Calculated properties

## dissociation of adsorbed Ir(hfac)(CO)2 into adsorbed Ir(CF3C(O)CC(CF3)O)(CO)2 and adsorbed H on Ir(111) carrying 5.6 preadsorbed CO per nm², 1.61 nm² cell, hfac: hexafluoroacetylacetonate
r2SCAN+rVV10//rev-vdW-DF2 results
remark: the same calculation in rev-vdW-DF2 missed its lab check on clean surfaces' barriers
E_a from the adsorbed reactant: 0.76 eV
E_TS relative to the gas-phase reactant: -1.64 eV

## a-In-Ga-O (cation ratio In:Ga = 1:2), O atom (of those within 4 Å) whose 1s level changes most at an O vacancy (charge 0)
LAK with a full core hole on r2SCAN geometries results
remark: such values missed their lab check; a learned potential made the glass; some sites may ionize in a larger cell; some sites include a lasting rearrangement of the glass
average shift in the center of gravity of the O K-edge absorption relative to the same atom without the defect (3 sites with 2 In and 2 Ga nearest neighbors): -0.26 eV
average shift in the center of gravity of the O K-edge absorption relative to the same atom without the defect (14 sites with 1 In and 2 Ga nearest neighbors): -0.06 eV

## α-cristobalite SiO2(101) with 4.9 single silanols per nm², band of the symmetric Si-C stretch of CH3 bonded to Si (mixed with the symmetric Si-O stretch of O bonded to two Si; one mode per cell) at the reacting site before the step O-SiMe3* + MgCp2 → O-Mg(C5H5)* + Si(C5H5)Me3 (earlier: SiMe3(NMe2) binds at O-H and loses NMe2 as HNMe2), 1.6 nm² cell
r2SCAN+rVV10 results
average length of the bonds undergoing the stretching vibration: 1.860 Å
interatomic force constant along the bond axis, from the Cartesian Hessian: 15.3 eV/Å²

## clean β-Si3N4(0001) surface, surface N atom (bonded to Si, and to N of the adsorbate; 0.1 Å below the adsorbate-free surface's top heavy atom) beside reacted NF3 (split into N (on N) and 3 × F (on Si)), areal coverage of 0.67 per square nanometer
r2SCAN+rVV10 results
remark: the surface is metastable, as it has a lower form; other products may be lower
bond distance R(N–Si): 1.98 Å
distance from N to the bonded N atom of the adsorbate: 1.10 Å

## amorphous InGaZnO4 with 6.9 OH per nm², band of the C-N stretch of NH bonded to C and Si (mixed with the rock of CH3 bonded to C; Si-N stretch of NH bonded to C and Si; one mode per cell) at the reacting site before the step O-SiH2(NHtBu)* + H2O → O-SiH2(OH)* + tBuNH2 (earlier: SiH2(NHtBu)2 binds at O-H and loses NHtBu as tBuNH2), 1.2 nm² cell
rev-vdW-DF2 results
remark: not checked against measurements; one small patch, and a learned potential made the glass
per-cell infrared absorption intensity for light polarized normal to the surface: 3.7 km/mol

## P vacancy with added F near the interface of pseudomorphic In0.5Ga0.5As on InP(001), 2.3 Å from interface 1 on the InP side
HISS results
remark: one site in one model; includes a wider rearrangement of the stack; the same calculation in HSE06 missed its lab check
+2/0 CTL relative to the In0.5Ga0.5As VBM: 0.47 eV

## AlH(CH3)2 adsorbed on Al-terminated θ-CuAl2(001) precovered with 3.8 (Cp) per nm², slab cell with a surface area of 1.83 nm²
RPBE//rev-vdW-DF2 results
remark: the same calculation in rev-vdW-DF2 missed its lab check on clean surfaces; the surface itself rearranges; an adsorbed state may be short-lived; the search may have missed a lower arrangement of the layer; the clean surface's cell may differ in width; it binds differently on the clean surface
shift in adsorption energy vs. the clean surface (positive if weaker): 0.84 eV

## cubic diamond (carbon), substitutional Au, charge -1, spin 1, about C3v symmetry, nucleus: C with 4 C at 1.50 to 1.57 Å, 2.57 Å from the atom with the most spin, mean of 6 alike
r2SCAN on HSE06 geometries results
remark: in a test radical the isotropic part was over 25% off the all-electron value
isotropic ¹³C hyperfine coupling constant: -6.49 MHz
anisotropic ¹³C HFC A_aniso (A∥ = A_iso + 2A_aniso): -0.47 MHz

## monolayer-F-covered 4H-SiC(000-1), one F per top-layer C atom, etch step F(g) → F (on its neighbour Si), with the surface's C-Si parted (the first reaction of F• near the C-Si back bond of (*Si)3CF), 0.98 nm² slab cell
HSE06-D3(BJ)//r2SCAN+rVV10 with a ωB97M-V cluster correction results
remark: r2SCAN+rVV10 missed its lab check on barriers; another bond may react more easily; on the hexagonally stacked one of this polytype's two terraces; semilocal DFT tends to lower or remove radicals' barriers
intrinsic activation energy (relative to the adsorbed reactant): 0.20 eV
transition state energy with respect to the separated reactants: 0.18 eV

## cubic boron nitride, C-Mg pair (C_B–Mg_B), charge -1, spin 1/2, about C1 symmetry, nucleus: C with 3 N at 1.40 to 1.48 Å, part of the defect and with the most spin
r2SCAN on HSE06 geometries results
remark: this charge is never the stable one; in a test radical the isotropic part was over 25% off the all-electron value
isotropic ¹³C hyperfine coupling constant: 268 MHz
anisotropic ¹³C HFC A_aniso (A∥ = A_iso + 2A_aniso): 74.8 MHz

## H3O⁺-assisted hydrolysis of Si(OSiH3)F2–OSiH3 (a cluster mimicking SiO2) at the Si–O bond in water, explicit solvation by 2 further H2O, 1 mol dm⁻³ etchant, by an associative mechanism
ωB97M-V/C-PCM//B3LYP-D4 results
remark: this method missed its lab check; probably too high, as the hydronium must stay beside the bond
ΔG(TS3, Si–O cleavage + H transfer) vs. separated reactants at 25 °C: 89.7 kJ mol⁻¹
Gibbs energy ΔG of the post-reactive complex relative to the reactants at infinite separation (25 °C): 55.3 kJ mol⁻¹

## the aqueous cleavage of the Si-O bond of Si(OH)2F-OSi(OH)3 (a cluster model of SiO2) by water, no further explicit waters, etchant at 1 mol/L, associative path
r2SCAN-D4/SMD//B3LYP-D4 results
remark: this method missed its lab check; the change with temperature is unreliable
log10 of the per-bond transition state theory rate in s⁻¹ at 80 °C in pure H2O: -5.9
log10 of the per-bond transition state theory rate in s⁻¹ at 160 °C in pure H2O: -3.4

## single In adatom at an A step (with a square microfacet) of Co(0001)
transition-state theory on RPBE results
remark: the same calculation in r2SCAN+rVV10 missed its lab check on barriers
hop-over (roll-over) step-descent rate per path at 25 °C: 3.5e+06 s⁻¹
hop-over (roll-over) step-descent rate per path at 100 °C: 3.8e+07 s⁻¹
hop-over (roll-over) step-descent rate per path at 250 °C: 5.7e+08 s⁻¹
hop-over (roll-over) step-descent rate per path at 400 °C: 2.6e+09 s⁻¹

## saddle point for the gas-phase GaH2(C2H5) + H2 → GaH3 + C2H6 protonolysis reaction, on the singlet surface
ωB97X-D3(BJ) results
absolute value of the imaginary frequency: 1504 cm-1
bond length d_Ga–H of the additional bond between the two reacting species: 1.66 Å
MBO(Ga–H) for the additional bond between reactants 1 and 2: 0.32
sum of Hirshfeld atomic charges Σq over the fragment from reactant 1: 0.01 e

## beta-gallium oxide, Mg-Ga pair (Mg_Ga–Ga_i), charge +1, spin 1/2, on the Ga site with 6 O at a mean 2.00 Å, about C1 symmetry, nucleus: Mg with 6 O at 2.01 to 2.17 Å, part of the defect, 3.22 Å from the atom with the most spin
hybrid DFT (HSE06) results
remark: this charge is never the stable one; the isotropic part lacks core polarization
A_iso(²⁵Mg): 0.07 MHz
²⁵Mg axial hyperfine parameter b (A∥ = a + 2b): -0.10 MHz

## clean NiAl(110), ordered monolayer of the carboxylic acid C13H26O2 (R-COOH → RCOO* + ½ H2, R = dodecyl), 3.46 molecules/nm², 2 per cell
rev-vdW-DF2 results
remark: this kind of calculation missed its lab check
molecular layer thickness, taken as the vertical distance from the uncoated surface's top atom to the layer's top atom, H not counted: 12.2 Å